DFT results

r2SCAN run on sphalerite-type CdTe, indium-hydrogen pair (In_Cd–H_i), q = 0, C3v finished: bond length r(H–In) at the defect centre (64-site cell, one-point Brillouin-zone sampling) = 1.775 angstrom, net μ_spin = 0 μ_B